DFT results

scandium gallium nitride (Sc2GaN3) [Immm] was studied in PBEsol, where its hole mass (harmonic mean over directions) equals 0.427 m_e.
Within mBJ, Ti3SiO8 [C2/m] (in the Sn3SiO8 lattice) is found to have a hole mass (harmonic mean over directions) of 2.541 m_e.
Within PBE, scandium aluminum nitride (Sc5AlN6) [P31m] is found to have a hole mass (harmonic mean over directions) of 0.382 m_e.
cesium barium iodide (CsBaI3) [Pm-3m] was studied in PBE (remark: doubtful), where its hole mass (harmonic mean over directions) equals 1.681 m_e.
Within PBEsol, copper cobalt aluminum selenide (CuCo4AlSe8) [F-43m] (remark: doubtful: the gap is so narrow that the bands may be inverted) is found to have a hole mass (harmonic mean over directions) of 2.553 m_e.
Within LDA, monoclinic ZrO2 (under biaxial strain of +1.5% in the (001) plane) (remark: doubtful) is found to have a hole mass (harmonic mean over directions) of 2.242 m_e.
Within LDA, sodium indium chloride (NaInCl4) [P3m1] (remark: doubtful) is found to have a hole mass (harmonic mean over directions) of 2.490 m_e.
Within PBE, ordered Hf0.5Zr0.5I4 [P2] is found to have a hole mass (harmonic mean over directions) of 0.654 m_e.